Relaxed structures from a DFT study of interstitial O near the interface of Al2O3 on Si(001)

They can include metastable forms and reference structures, such as a clean host or a free molecule. Learned potentials proposed many of the starting structures, and made any amorphous part.

A periodic cell (Al54H4O94Si104, charge -2), relaxed in HSE06:
256
Lattice="10.8885 0 0 0 10.8885 0 0.0498 0.3116 31.9149" pbc="T T T"
O 1.399 4.189 0.246
O 3.808 6.993 0.192
O 9.392 1.513 0.276
Si 5.937 10.386 0.488
Si 10.572 0.456 0.614
Si 8.171 2.544 0.617
Si 0.162 5.213 0.626
Si 4.963 5.899 0.58
Si 7.649 8.714 0.734
Si 2.494 3.119 0.849
Si 2.702 8.06 0.791
Si 4.093 9.631 1.831
Si 6.678 1.313 1.899
Si 9.406 4.124 1.911
Si 6.657 6.95 1.898
Si 9.461 9.657 1.884
Si 1.285 1.494 2.002
Si 4.022 4.314 2.087
Si 1.235 6.794 2.05
Si 2.724 0.096 3.216
Si 5.387 2.791 3.245
Si 8.074 5.561 3.205
Si 8.12 0.103 3.324
Si 5.342 8.286 3.326
Si 10.79 8.267 3.262
Si 10.772 2.828 3.352
Si 2.624 5.559 3.469
Si 4.013 1.47 4.635
Si 6.757 4.173 4.597
Si 9.421 6.916 4.622
Si 1.326 9.63 4.584
Si 9.453 1.46 4.702
Si 1.26 4.157 4.73
Si 4.015 6.947 4.724
Si 6.75 9.617 4.668
Si 5.392 0.121 6.002
Si 10.864 0.094 5.981
Si 2.655 2.799 6.03
Si 8.103 2.851 6.018
Si 5.403 5.538 5.985
Si 10.802 5.575 6.015
Si 2.651 8.309 6.028
Si 8.1 8.261 6.024
Si 4.037 4.188 7.341
Si 9.5 9.633 7.342
Si 1.308 1.439 7.387
Si 6.753 1.482 7.375
Si 9.469 4.203 7.381
Si 1.302 6.93 7.371
Si 6.752 6.89 7.376
Si 4.03 9.65 7.375
Si 2.676 0.099 8.747
Si 8.152 0.115 8.706
Si 10.837 2.826 8.723
Si 5.394 2.856 8.716
Si 2.694 5.558 8.701
Si 8.128 5.56 8.743
Si 5.398 8.275 8.719
Si 10.849 8.299 8.723
Si 4.047 1.48 10.057
Si 9.492 1.468 10.112
Si 1.33 4.196 10.053
Si 6.772 4.195 10.089
Si 4.057 6.902 10.089
Si 9.495 6.95 10.073
Si 1.315 9.634 10.116
Si 6.796 9.634 10.058
Si 5.459 0.151 11.379
Si 2.68 2.821 11.404
Si 10.871 5.588 11.386
Si 2.692 8.259 11.441
Si 8.108 2.827 11.459
Si 5.47 5.584 11.461
Si 8.149 8.294 11.455
Si 10.854 10.998 11.495
Si 4.104 4.144 12.707
Si 9.483 4.261 12.718
Si 4.125 9.656 12.683
Si 1.349 1.489 12.825
Si 1.324 6.9 12.803
Si 6.771 1.451 12.854
Si 6.849 6.938 12.869
Si 9.465 9.65 12.869
Si 2.776 5.491 14.02
Si 10.795 2.917 14.065
Si 5.484 8.405 14.113
Si 2.812 10.969 14.073
Si 5.397 2.835 14.177
Si 8.23 5.547 14.237
Si 10.833 8.253 14.181
Si 8.104 11.01 14.288
Si 4.113 6.945 15.262
Si 1.399 4.161 15.37
Si 1.396 9.655 15.376
Si 9.461 1.631 15.524
Si 6.788 4.166 15.535
Si 4.067 1.44 15.573
Si 9.564 6.914 15.693
Si 6.73 9.661 15.734
Si 0.421 0.584 16.429
Si 2.127 2.257 16.579
Si 5.661 5.881 16.642
Si 2.649 8.124 16.615
Si 0.497 5.788 16.762
Si 7.93 2.713 17.042
Si 7.952 8.08 17.035
Si 5.581 0.42 17.119
O 1.542 7.01 17.142
O 6.839 6.873 17.267
O 6.955 1.369 17.515
H 0.096 0.279 17.846
H 4.875 5.339 17.764
O 3.591 8.702 17.775
O 2.21 2.346 18.232
O 0.447 5.026 18.203
O 8.288 3.364 18.444
O 8.516 8.739 18.386
O 5.191 0.365 18.747
Al 1.647 0.863 19.316
Al 1.077 3.634 19.267
O 1.543 10.044 19.265
Al 7.038 0.875 19.437
Al 3.779 8.27 19.438
O 5.481 7.642 19.542
O 8.797 0.602 19.604
O 2.522 4.672 19.593
O 0.359 2.052 19.661
O 5.429 4.736 19.805
Al 1.196 6.056 19.754
O 7.959 5.627 19.853
Al 8.672 9.616 19.94
Al 6.294 6.178 20.003
O 2.287 7.482 19.974
Al 7.681 3.784 20.146
O 10.734 7.216 20.084
O 6.608 2.317 20.293
O 6.932 10.138 20.301
Al 0.904 8.797 20.353
Al 4.459 11.082 20.447
O 2.926 1.059 20.528
Al 9.858 1.589 20.628
Al 3.935 4.442 20.578
O 0.29 4.698 20.561
Al 9.176 6.622 20.716
O 4.319 9.382 20.707
O 10.22 9.642 20.774
Al 6.068 8.676 20.994
O 9.105 3.119 21.131
O 8.152 8.108 21.093
O 4.181 3.042 21.612
O 6.13 6.708 21.726
O 5.297 0.736 21.904
O 10.687 0.937 22.015
O 6.987 4.086 22.021
O 3.465 5.523 21.987
Al 2.836 1.949 22.068
Al 5.901 2.516 22.062
O 1.423 9.225 22.098
Al 10.55 4.44 22.172
O 9.152 5.667 22.226
O 1.574 3.186 22.326
Al 10.669 10.047 22.505
Al 4.711 6.498 22.732
O 6.292 9.157 22.745
O 7.435 1.689 22.857
Al 8.392 3.139 22.941
Al 8.27 8.462 22.912
Al 6.74 10.949 22.889
Al 2.26 4.668 22.994
O 0.808 5.638 23.047
Al 7.302 5.578 23.1
O 8.454 10.255 23.142
O 10.063 8.306 23.163
O 2.204 0.925 23.321
O 4.041 7.984 23.252
O 10.132 3.159 23.418
Al 2.498 8.822 23.4
Al 0.472 1.773 23.541
O 5.391 2.753 23.929
O 5.574 5.572 23.907
O 7.708 7.142 23.944
Al 0.105 7.024 23.955
O 10.78 10.863 24.221
O 8.023 4.353 24.297
Al 5.046 9.216 24.276
O 3.111 4.104 24.393
O 5.83 10.862 24.483
O 1.546 7.894 24.568
O 3.31 9.842 24.631
Al 4.863 4.227 24.694
Al 9.153 10.561 24.783
Al 2.243 0.477 25.118
Al 5.168 1.46 25.077
O 1.131 2.09 25.262
O 10.316 6.149 25.315
O 8.523 9.109 25.543
O 3.541 1.605 25.65
Al 8.938 5.069 25.594
Al 7.45 7.694 25.65
O 5.757 8.298 25.629
Al 2.407 3.173 25.858
O 8.486 0.677 26.061
Al 2.061 8.443 26.232
O 4.672 4.511 26.429
O 1.933 5.008 26.395
O 5.931 2.126 26.528
O 7.836 6.13 26.463
O 1.591 10.208 26.455
O 9.935 4.241 26.811
O 3.554 7.495 26.756
Al 0.374 5.725 26.862
Al 3.462 5.748 26.978
O 0.829 7.492 27.117
Al 7.387 1.441 27.158
Al 8.243 9.829 27.23
Al 5.291 8.156 27.434
O 2.919 3.095 27.636
O 7.358 8.318 27.576
Al 4.764 2.946 27.674
O 9.912 9.721 27.733
Al 0.577 10.719 27.883
Al 9.724 2.958 27.983
O 10.572 1.448 28.094
O 7.107 10.923 28.139
O 8.004 2.688 28.187
Al 7.767 6.644 28.203
O 5.839 6.657 28.365
Al 10.715 8.251 28.36
O 4.792 9.474 28.388
O 0.656 5.244 28.618
O 9.558 6.995 28.687
O 4.665 1.475 28.802
Al 2.1 4.243 28.804
O 3.411 5.447 28.774
O 1.746 0.685 28.936
O 5.664 3.902 28.934
O 0.947 9.318 29.143
Al 5.567 10.806 29.125
O 8.158 5.194 29.249
Al 5.059 5.504 29.412
Al 7.325 3.681 29.519
O 10.195 3.4 29.638
Al 9.996 5.359 29.608
Al 3.132 1.479 29.665
Al 0.464 1.936 29.709
O 1.985 2.917 29.964
Al 1.752 10.265 30.441
O 6.005 10.895 30.812
O 3.18 11.188 30.912
O 0.335 0.588 30.993
O 5.447 5.597 31.078
O 7.501 3.246 31.161
O 10.406 5.985 31.178
H 8.099 8.607 31.273
O 1.749 9.005 31.648
H 3.447 2.821 31.76

A periodic cell (Al54H4O94Si104, charge +1, net moment 1 μB), relaxed in HSE06:
256
Lattice="10.8885 0 0 0 10.8885 0 0.0498 0.3116 31.9149" pbc="T T T"
O 9.733 1.655 -0.003
O 1.496 4.434 0.02
O 4.023 7.037 0.21
Si 2.785 3.49 0.358
Si 8.374 2.573 0.539
Si 0.228 5.377 0.527
Si 5.983 10.425 0.486
Si 5.166 5.926 0.582
Si 7.699 8.749 0.644
Si 10.633 0.388 0.697
O 2.265 1.997 0.739
Si 3.003 8.166 0.795
Si 6.862 1.33 1.83
Si 9.583 4.167 1.846
Si 1.354 6.942 1.913
Si 6.826 6.978 1.872
Si 9.446 9.653 1.88
Si 1.39 1.38 2.006
Si 4.139 4.359 2.004
Si 4.289 9.662 1.99
Si 5.507 2.812 3.149
Si 8.221 5.572 3.167
Si 10.891 8.32 3.217
Si 2.84 0.088 3.299
Si 8.202 0.132 3.338
Si 0.059 2.872 3.283
Si 2.714 5.629 3.344
Si 5.536 8.266 3.373
Si 6.858 4.195 4.534
Si 4.156 1.517 4.609
Si 9.597 1.499 4.642
Si 9.548 6.939 4.585
Si 1.403 9.64 4.604
Si 1.393 4.229 4.668
Si 4.112 6.949 4.682
Si 6.878 9.641 4.705
Si 5.503 5.545 5.947
Si 0.067 0.127 5.974
Si 5.494 0.149 6
Si 2.776 2.853 5.983
Si 8.213 2.876 5.96
Si 0.026 5.602 5.987
Si 2.751 8.309 6.009
Si 8.235 8.275 6.021
Si 1.414 1.487 7.342
Si 6.867 1.511 7.343
Si 4.141 4.216 7.323
Si 9.56 4.231 7.338
Si 6.844 6.91 7.337
Si 4.116 9.674 7.349
Si 9.604 9.661 7.339
Si 1.401 6.946 7.358
Si 2.757 0.129 8.72
Si 8.239 0.137 8.694
Si 0.035 2.852 8.692
Si 5.492 2.873 8.695
Si 2.786 5.574 8.69
Si 8.21 5.578 8.716
Si 0.058 8.319 8.715
Si 5.485 8.293 8.693
Si 4.13 1.503 10.03
Si 1.408 4.217 10.028
Si 9.569 6.971 10.046
Si 6.871 9.657 10.033
Si 9.574 1.496 10.086
Si 6.852 4.218 10.066
Si 4.138 6.929 10.068
Si 1.399 9.665 10.096
Si 5.527 0.167 11.366
Si 2.75 2.838 11.391
Si 8.181 2.848 11.447
Si 0.05 5.602 11.369
Si 2.767 8.283 11.43
Si 8.216 8.312 11.441
Si 0.032 0.13 11.481
Si 5.536 5.6 11.45
Si 4.164 4.165 12.696
Si 9.547 4.282 12.702
Si 4.189 9.68 12.67
Si 1.407 1.51 12.807
Si 6.83 1.475 12.831
Si 1.383 6.921 12.778
Si 6.907 6.955 12.848
Si 9.521 9.677 12.848
Si 2.819 5.508 14.025
Si 10.841 2.93 14.067
Si 5.535 8.418 14.112
Si 2.864 10.987 14.067
Si 5.449 2.852 14.179
Si 8.282 5.563 14.231
Si 10.88 8.263 14.167
Si 8.149 0.141 14.281
Si 4.164 6.955 15.255
Si 1.438 9.667 15.348
Si 1.442 4.169 15.369
Si 9.494 1.646 15.519
Si 6.841 4.185 15.524
Si 4.099 1.465 15.564
Si 9.602 6.936 15.676
Si 6.769 9.686 15.718
Si 0.452 0.582 16.418
Si 2.148 2.262 16.59
Si 2.677 8.132 16.616
Si 5.703 5.894 16.65
Si 0.521 5.794 16.771
Si 7.983 8.102 17.038
Si 5.595 0.436 17.118
Si 7.951 2.721 17.062
O 1.573 7.011 17.111
O 6.867 6.904 17.251
O 6.963 1.384 17.511
H 0.118 0.268 17.831
H 4.936 5.335 17.777
O 3.591 8.712 17.789
O 2.191 2.34 18.241
O 0.439 5.04 18.211
O 8.525 8.757 18.394
O 8.285 3.363 18.471
O 5.186 0.378 18.736
Al 1.617 0.849 19.326
Al 1.056 3.625 19.273
O 1.496 10.031 19.272
Al 7.019 0.884 19.444
Al 3.746 8.259 19.453
O 8.775 0.611 19.618
O 2.491 4.667 19.61
O 5.45 7.623 19.563
O 0.337 2.044 19.677
O 5.389 4.717 19.824
Al 1.162 6.043 19.79
O 7.913 5.622 19.87
Al 6.247 6.159 20.04
O 2.249 7.475 19.983
Al 8.641 9.631 19.95
O 10.694 7.199 20.114
Al 7.643 3.783 20.165
O 6.58 2.312 20.314
O 6.899 10.151 20.305
Al 0.859 8.787 20.361
Al 4.441 11.078 20.436
O 2.898 1.036 20.536
Al 9.833 1.595 20.644
Al 3.895 4.43 20.597
O 0.271 4.665 20.583
Al 9.117 6.637 20.727
O 4.297 9.381 20.703
O 10.176 9.633 20.796
Al 6.042 8.683 20.991
O 8.085 8.115 21.099
O 9.068 3.124 21.165
O 4.133 3.03 21.628
O 6.081 6.674 21.764
O 5.242 0.733 21.918
O 10.639 0.932 22.044
O 6.933 4.073 22.05
O 3.406 5.501 22.021
Al 2.827 1.897 22.092
Al 5.849 2.51 22.071
O 1.371 9.213 22.109
Al 10.443 4.436 22.161
O 9.086 5.679 22.238
O 1.547 3.115 22.4
Al 10.629 10.037 22.52
Al 4.645 6.497 22.751
O 6.246 9.151 22.758
O 7.352 1.69 22.917
Al 8.202 8.468 22.919
Al 6.677 10.943 22.917
Al 8.33 3.124 22.98
Al 2.181 4.645 23.001
O 0.726 5.605 23.051
Al 7.232 5.574 23.109
O 3.975 8.001 23.247
O 9.993 8.301 23.184
O 8.4 10.262 23.178
O 2.186 0.887 23.365
O 10.076 3.163 23.44
Al 2.411 8.786 23.417
Al 0.448 1.805 23.521
Al 10.905 6.989 23.948
O 7.648 7.135 23.946
O 5.266 2.749 23.953
O 5.495 5.582 23.956
O 7.954 4.344 24.322
Al 4.962 9.196 24.285
O 10.772 10.823 24.253
O 2.996 4.168 24.47
O 5.708 10.845 24.492
O 1.464 7.838 24.569
Al 4.769 4.232 24.706
O 3.168 9.746 24.759
Al 9.134 10.528 24.805
Al 2.112 0.442 25.147
Al 5.069 1.447 25.088
O 1.049 2.08 25.302
O 10.264 6.113 25.34
Al 8.877 5.038 25.619
Al 7.359 7.673 25.628
O 5.668 8.275 25.628
O 8.428 9.094 25.559
O 3.445 1.577 25.702
Al 2.349 3.141 25.859
O 8.457 0.663 26.082
Al 2.013 8.476 26.19
O 5.892 2.112 26.524
O 4.571 4.445 26.475
O 7.754 6.116 26.459
O 1.473 10.223 26.546
O 1.881 4.904 26.639
O 9.899 4.201 26.838
O 3.466 7.481 26.78
Al 0.296 5.739 26.888
Al 7.355 1.446 27.15
Al 3.443 5.754 27.059
O 0.765 7.512 27.104
Al 8.127 9.829 27.216
Al 5.195 8.165 27.423
O 7.228 8.328 27.594
O 2.857 2.976 27.716
Al 4.811 2.98 27.669
O 9.815 9.776 27.682
Al 9.73 2.945 28.041
Al 0.488 10.701 27.996
O 8.003 2.67 28.189
Al 7.618 6.647 28.177
Al 10.533 8.242 28.243
O 7.028 10.947 28.158
O 5.689 6.62 28.307
O 4.7 9.486 28.379
O 10.647 1.46 28.457
O 9.402 7.011 28.61
O 0.506 5.324 28.675
O 4.562 1.489 28.804
Al 1.929 4.311 28.759
O 3.358 5.369 28.84
Al 2.845 1.734 28.993
O 5.668 3.882 28.951
O 2.028 11.147 29.024
Al 5.471 10.822 29.1
O 8.013 5.268 29.288
O 0.591 9.219 29.289
Al 5.032 5.472 29.449
Al 7.339 3.686 29.527
Al 9.836 5.483 29.622
O 9.959 3.554 29.711
O 1.698 2.855 29.857
Al 0.062 2.128 30.193
Al 1.549 10.117 30.357
O 5.687 10.912 30.84
O 0.494 0.498 31.1
H 3.684 3.673 31.067
O 5.587 5.623 31.063
O 7.554 3.187 31.153
O 10.32 6.147 31.165
H 8.185 8.67 31.187
O 2.463 9.354 31.513
